Simulation summary

1. AlRu (Pm-3m), vanadium at the Ru position: optB86b-vdW on r2SCAN geometries (remark: not checked against measurements) solution energy (against bulk V and bulk Ru) 0.74 eV
2. freestanding (111)-oriented ZrO2 thin film 6 cation layers thick, cut from the ferroelectric orthorhombic Pca2_1 phase, polar c axis, OH⁻ groups added to the positive face and H⁺ ions to the negative face, 1 of each per 46 Å² surface cell: r2SCAN+rVV10 (remark: not checked against measurements) surface stress along the cell's 7.17 Å edge (positive if tensile) 5.06 N/m, surface stress perpendicular to the cell's 7.17 Å edge (positive if tensile) 2.75 N/m, magnitude of the shear surface stress along the cell's 7.17 Å edge 0.12 N/m